Computed values

Formula; Case; Method; Remark; Result
O₃ over fluorinated c-Y₂O₃(111) (bixbyite, 9.3 F per nm²); intact molecule, surface coverage 0.52 nm^-2; r2SCAN+rVV10; "the gap nearly closes, so it's sensitive to the cell and method; one of several forms of this termination"; "distortion energy of the surface on adsorption 0.43 eV; adsorbate preparation energy 0.12 eV; interaction energy between the deformed adsorbate and the deformed surface -1.45 eV; nonlocal vdW term of the adsorption energy -0.18 eV; change in zero-point energy upon adsorption 0.03 eV; highest-frequency harmonic mode of the adsorbate 1109 cm-1"
wurtzite GaN; pair made of calcium at the gallium position and magnesium at the gallium position, charge 0, spin 1, about C1 symmetry, nucleus: Ca with 4 N at 2.19 to 2.27 Å, part of the defect, 2.23 Å from the atom with the most spin; DD-PBE0 on HSE06 geometries; -; "⁴³Ca quadrupolar coupling constant CQ -3.03 MHz; Voronoi spin population of the atom 0.086 electrons"
cation-codoped polar orthorhombic HfO₂ containing Mg (3.12% of cation sites) and Ta (6.25% of cation sites); fully relaxed, single Hf₂₉Ta₂MgO₆₄ SQS; r2SCAN meta-GGA; -; "average low-frequency dielectric constant at constant strain 22.2; static k value along the long a-axis at fixed strain 19.6; static relative permittivity εr along the b axis at constant strain 24.4; εcc(0) at fixed strain, c being the polar axis 22.6"
gaseous Ir(NMe2)2; name: bis(dimethylamido)iridium; binary-encounter-Bethe (BEB) theory on G0W0 levels//ωB97X-D3(BJ); not checked against measurements; "σ_max (total electron-impact ionization) 26.1 Å²; peak position of the electron-impact ionization cross section 70 eV"
CH₃ on CH₂CHCH₂-precovered Ru(0001) (2.9 CH₂CHCH₂/nm²); cell cross-section 1.02 nm^2; rev-vdW-DF2; -; "q_Bader(ads) -0.33 e; ΔWF on adsorption -0.15 eV; harmonic ν_max of the adsorbate 2779 cm-1"
β-Si₃N₄(0001) (NH₂: 6.0 nm⁻², NH: 6.0 nm⁻²); etch step (*N)2(*NH)SiH + HF(g) → (*N)2SiHF···*NH2 (HF adding across the Si-N back bond (to *NH)), supercell cross-section 1.50 nm²; RPBE//r2SCAN+rVV10; "r2SCAN+rVV10 missed its lab check on barriers; a higher saddle may lie on the way"; E(TS) − E(adsorbed reactants) 1.17 eV
TiN(111), with a full layer of F in the places of the next N; "band of the symmetric Ti-F stretch of F bonded to three Ti (the higher in wavenumber of 2 such; one mode per cell), supercell cross-section 0.9 nm²"; GGA-PBEsol; an idealized termination; mean length of the bonds involved in the stretch 2.132 Å
N-terminated rock-salt TaN(111) / hcp Ru(0001) junction; bottom-to-top order, 3:4 surface-cell match, maximum strain 0.2%, 30° twist between close-packed rows of successive crystals; r2SCAN meta-GGA; "an idealized interface; a layer is distorted or partly rebuilt"; "interlayer spacing (between the lower TaN and the upper Ru) 2.84 Å; d_min(N–Ru) across the lower TaN/upper Ru interface 3.28 Å"
a-TiSi₂O₆; one NO molecule, at one cell's bottleneck, in a ring of 2 Ti, 4 Si and 6 O atoms, centred 1.88 Å from the nearest atom of the undisturbed glass, closest contact N to O 2.46 Å; PBE0-D3(BJ) on r2SCAN+rVV10 geometries; "not checked against measurements; a learned potential made the glass; the search can miss sites where the gas takes an electron or reacts; counted from a lower form of the glass"; energy barrier for diffusion along the easiest path through the glass (highest point minus lowest-energy site) 1.11 eV
reaction Mo(C6H6)* → Mo(cyclo[CCHCHCHCHCH])* + H* on Si-terminated Mo3Si(110) precovered with 17.7 Si per nm²; cell cross-section 1.35 nm^2; rev-vdW-DF2; "this method puts whole depositions too far uphill; the surface itself rearranges; the layer rearranges into a lower form than its reference; the search may have missed a lower arrangement of the layer"; ΔE of reaction with adsorbates at infinite separation 0.09 eV
reaction Al(CH3CH(CH2)CH3)3* → Al(CH3CH(CH2)CH3)2* + CH3CH(CH2)CH3* on Al-terminated θ-CuAl2(001) precovered with 2.7 (Cp) per nm²; cell cross-section 1.83 nm^2; harmonic transition-state theory on optB88-vdW//rev-vdW-DF2; "the same calculation in rev-vdW-DF2 missed its lab check on clean surfaces' barriers; the barrier may be too high, as the path starts above the reactants' lowest state; a lower path, on which other bonds change too, may exist; may be too fast, as any rise to the separated fragments isn't counted"; "200 °C forward rate constant, log10(k/s⁻¹) -4.6; 300 °C forward rate constant, log10(k/s⁻¹) -1.6; 400 °C forward rate constant, log10(k/s⁻¹) 0.5; log₁₀ of the reaction probability per gas-surface collision at 300 °C, without blocking by the layer -8.2"
reaction Ru(acac)2(CO)2* → Ru(acac)(CO)2* + acac* on Al-terminated RuAl(100) precovered with 4.3 C2H5 per nm²; 1.61 nm² cell, acac: acetylacetonate; harmonic transition-state theory on optB88-vdW//rev-vdW-DF2; "the same calculation in rev-vdW-DF2 missed its lab check on clean surfaces' barriers; any barrier to entering the layer is left out; only an estimate, as no saddle converged; may be too fast, as any rise to the separated fragments isn't counted"; log₁₀ of the reaction probability per gas-surface collision at 300 °C, without blocking by the layer 0.0
vertically stacked bilayer of HfSSe over GaSe (HfSSe ordered Se-Hf-S from below) in AbbA AcB stacking; stacking notation starts at the bottom, capitals mark anions, common in-plane lattice imposed on the layers; r2SCAN+rVV10; not checked against measurements; "E − E(AbbA BaC) 61.94 meV per unit cell; van der Waals gap (distance between facing atomic planes) 3.843 Å; Δφ (electrostatic potential in vacuum, above minus below) -20.0 mV"
the reactant complex of the gas-phase protolysis HfCl2F2 + HF → HfClF3 + HCl; singlet; ωB97M-V//ωB97X-D3(BJ); not checked against measurements; enthalpy relative to the separated reactants at 298 K -36.2 kJ/mol
AlN(0001), with three F for every four top Al atoms; "surface Al atom (bonded to 3 N; 2.1 Å below the adsorbate-free surface's top heavy atom) beside reacted InMe3 (split into C2H6In (on Al and F) and CH3 (on Al)), coverage 1.00 per nm²"; r2SCAN ΔSCF on r2SCAN+rVV10 geometries; "its lab check passed, but had no case like this; the slab has an unscreened polarization field; the slab's own field lowers the top's lines by roughly 0.55 eV against the substrate's; its calibration, in a metal, may not carry over; other products may be lower"; Al 2p3/2 binding energy (referenced to the vacuum level of the adsorbate-free surface, calibrated to one measured line) 80.66 eV
diamond (space group Fd-3m) doped with 1.56 at.% substitutional silicon on carbon sites (2.8×10²¹ atoms/cm³); regularly spaced neutral dopants, constrained to the pristine r2SCAN cell, no SO coupling; HSE06 on r2SCAN geometries; not checked against measurements; electron–dopant scattering potential (rms matrix element × cell volume) for states 0.88 Å⁻¹ apart and 0.00 eV from the band edge 29 eV Å³